Computed values

Formula	Symmetry	Method	Heat of formation [eV atom⁻¹]
TlAgThBr6	P-31c	r²SCAN+rVV10	-1.37
La2IrAl3	P6_3/mmc, hexagonal	r2SCAN meta-GGA	-0.72